Calculated properties

Task: estimate the LDA result for PbGe₂Si₇ (R3m, rhombohedral) (remark: doubtful: it includes the strain energy of another functional's geometry).
Answer: formation energy 0.14 eV per atom

Q: What does optB88-vdW give for Ba4H4At3I (I4mm)?
A: The formation energy is -1.41 eV per atom.

Task: estimate the MACE-MPA-0 (machine-learned potential) result for Pt₄Pd₆LiAu (I4/mmm, tetragonal).
Answer: formation energy -0.13 eV per atom

Q: What does PBEsol give for SiGeO₄ (I4₁md, tetragonal)?
A: The formation energy is -2.24 eV per atom.

Task: estimate the HSE06 result for Co₂LiSn (Fm3̄m, cubic) (remark: doubtful: a missing or small moment may come from starting with too little spin, or none).
Answer: formation energy 0.22 eV per atom

Q: What does r²SCAN give for Rb2AgBi (Cmcm)?
A: The formation energy is -0.41 eV per atom.

Q: What does PBEsol give for Ba₂TiSnO₆ (Fm3̄m, cubic)?
A: The formation energy is -2.75 eV per atom.

Task: estimate the HSE06 result for TiZr₂N (Immm, orthorhombic).
Answer: formation energy -1.03 eV per atom